First-principles data

PET-OMat-S (machine-learned potential) run on β-Si3N4 (P6_3/m), B-on-Si substitution, 1-in-12 replacement finished: ΔE_sub = 2.24 eV
DFT-PBEsol run on stannite Cu2CdSnSe4 (I-42m) finished: unit-cell parameter a = 5.800 Å, cell length c = 11.38 Å [experiment: a = 5.826 Å (tetragonal)]
DFT-PBE run on In4Sb3As (P-43m), Pb substituting for In, 1 in 16 (remark: doubtful) finished: ΔE_sub = 0.68 eV
DFT (LDA) run on ordered Sn0.25Si0.75 (C2/m) finished: incompressibility = 80 GPa